First-principles data

compound  symmetry  case  functional  remark  result
vacuum-separated HfO2 (-101) slab containing 8 cation layers and constructed from the monoclinic structure (space group P21/c)  -  with 1 × (O added as a peroxide) on each face per 35 Å² cell  one-shot HSE06 on r2SCAN+rVV10 orbitals and geometries  not checked against measurements; the k-mesh can miss a band edge  ionization energy averaged over both surfaces 8.19 eV; χ (mean of both faces) 3.21 eV; calculated VBM–CBM gap (counting any surface states) 5.0 eV
Al(CH3)3 adsorbed on Ru(10-11)  -  -  detailed balance with unit sticking on r2SCAN+rVV10//rev-vdW-DF2  the same calculation in rev-vdW-DF2 missed its lab check on binding energies; some starts fell apart, so it may be short-lived  log10(kd/s⁻¹) for desorption at 200 °C -9.7; log10(kd/s⁻¹) for desorption at 300 °C -4.9; log10(kd/s⁻¹) for desorption at 400 °C -1.6
amorphous InGaZnO4 (cooled at 3 K/ps)  -  Ga atom (bonded to 6 O; 3.91 Å from the defect) at an O vacancy (charge +2; the missing O was bonded to 1 In, 1 Ga and 1 Zn; nearest metals Ga at 2.2 Å, In at 2.3 Å, Zn at 2.3 Å, Zn at 2.7 Å and Zn at 3.2 Å)  r²SCAN  not checked against measurements; a learned potential made the glass; without the cell's charged background, about 0.2 eV higher per unit of positive charge; with the core hole its sign may differ  ΔEB(Ga 1s, initial state) with respect to the pristine-film Ga average 0.16 eV; change in the atom's initial-state Ga 1s binding energy on introducing the defect 0.06 eV
β-silicon nitride  -  magnesium–hydrogen defect pair (Mg_Si–H_i), charge -1, C1 symmetry, local vibrational mode: the 2nd highest of 3 found about its light atoms, a bend or wag of H across its bond to N  PBEsol at r2SCAN's lattice  further local modes may be missing  vibrational frequency in the harmonic approximation 1320 cm⁻¹
pair of neutral Be and Zr atoms in vacuum  -  lowest electronic state found, relative to the separate atoms  scalar-relativistic CCSD(T)  not checked against measurements  interatomic potential at 0.8 Å 87.58 eV; interatomic potential at 0.9 Å 55.34 eV; interatomic potential at 1 Å 34.80 eV; interatomic potential at 1.1 Å 21.97 eV; interatomic potential at 1.2 Å 14.09 eV; interatomic potential at 1.3 Å 9.302 eV
elementary reaction TiBr4* → TiBr3* + Br* on the Si-terminated (111) surface of C54-phase TiSi2 at a preadsorbed Cl coverage of 10.3 nm⁻²  -  1.36 nm² cell  rev-vdW-DF2  the layer has a lower arrangement that the search missed; the saddle has no imaginary mode on a rigid slab; the surface itself rearranges; counts from the reactant's rearranged layer; the top may be too high, as its layer is in a higher form than the reactant's; may include a further rebuilding of the surface  TS Ti···Br distance (bond cleavage) 3.87 Å; net charge on the adsorbate at the saddle point (Bader partitioning) -0.04 e; E_ZPE(TS) − E_ZPE(IS) 0.00 eV
gas-phase ligand exchange between In(CH3)3 and SiH2Cl2 to form InH(CH3)2 and SiHCl2CH3  -  -  r2SCAN-D4//ωB97X-D3(BJ)  not checked against measurements  activation enthalpy at 298 K relative to the separated reactants on the singlet surface 63.3 kJ/mol
amorphous In-Ga oxide (In:Ga = 3:1)  -  O atom (of a hydroxyl; neighbours In at 2.20 Å (which has 6 O), In at 2.27 Å (6 O), In at 2.37 Å (5 O); H at 0.977 Å; 0.98 Å from the defect) at interstitial H (charge +1; as a hydroxyl; nearest metals In at 2.5 Å, In at 2.7 Å, In at 2.7 Å, In at 2.9 Å and In at 3.2 Å), 1 eV broadening, energy scale calibrated to ZnO's measured peak  LAK with a full core hole on r2SCAN geometries  such values missed their lab check; a learned potential made the glass  photon energy at which the O K-edge absorption cross section first reaches 0.25 Mb 533.50 eV; O K-edge absorption centroid position in the 528–548 eV window 539.15 eV; O K-edge XAS peak position (1st of 3 peaks) 535.9 eV; O K-edge absorption peak energy (2nd of 3 peaks) 540.6 eV; photon energy at the 3rd of 3 O K-edge absorption maxima 546.1 eV
the reaction Al(CH3CH(CH2)CH3)Cl2* → AlCl2* + CH3CH(CH2)CH3* on Al/Ir-terminated IrAl(110)  -  -  RPBE//rev-vdW-DF2  this method puts whole depositions too far uphill  ΔE of reaction with adsorbates at infinite separation -0.31 eV
uncovered (111) face of CoSi2 with a terminal silicon–cobalt–silicon trilayer  -  surface Si atom (bonded to 3 Co, and to N of the adsorbate; 0.2 Å above the adsorbate-free surface's top heavy atom) beside intact adsorbed Co(CO)3(NO), coverage 0.91 per nm²  r2SCAN+rVV10  at best metastable, as a reacted form is lower  shortest Si–Co bond length 2.22 Å; max. Si-Co bond distance 2.38 Å; surface–adsorbate Si–N bond length 1.87 Å
pair of neutral Ca and Mo atoms in vacuum  -  lowest electronic state found, classical scattering by the repulsive part of the potential, Ca striking Mo at rest, by laboratory energy  scalar-relativistic r2SCAN  not checked against measurements  Sn at 142 eV 233 eV Å²; Sn at 425 eV 431 eV Å²; Sn at 1418 eV 767 eV Å²; Sn at 4253 eV 1130 eV Å²
gaseous WO(NH2)2  -  name: diamidooxotungsten  ωB97M-V//ωB97X-D3(BJ)  -  W 5d character of the excess-electron orbital in the relaxed anion 57 %; W 6s character of the excess-electron orbital in the relaxed anion 37 %; RMS radius of the excess-electron orbital in the relaxed anion 1.9 Å
Si(100)-(2×1), with one H on each dimer atom  -  band of the bend of CH bonded to two C and Ru (the 2nd highest in wavenumber of 6 such; one mode per cell) at the reacting site after the step Si-H* + RuCp2 → Si-Ru(C5H5)* + CpH, 1.2 nm² cell  rev-vdW-DF2  the product may have lower forms  vibrational frequency in the harmonic approximation 1233 cm⁻¹
near-interface O vacancy in Al2O3/4H-SiC(0001)  -  4.8 Å into the amorphous Al2O3 from interface 1, the Si face, (0001), of 4H-SiC against Al2O3, at a site bonded to 4 Al  TASK  one site in one model; a metastable level in HSE06; a lower structure may be missing; the same calculation in HSE06 missed its lab check  +2/+1 trap level above the valence band edge of 4H-SiC 1.57 eV
the gas-phase reaction InH3 → InH + H2  -  -  CCSD(T)//PBE0-D3(BJ)  not checked against measurements  enthalpy of activation at 298 K (one step) 212.3 kJ/mol
SrCu2Si2 (strontium copper silicide)  I4/mmm  r2SCAN structure  r2SCAN + Boltzmann transport with a constant mean free path  this method missed its lab check; the bands' parts of the mean Hall coefficient nearly cancel, so unequal scattering could change even its sign  apparent Hall density at T = 295 K based on the magnitude of the average RH 18.6 ×10²² cm⁻³; Hall mobility at 295 K divided by the mean free path in nm 0.269 cm²/(V s)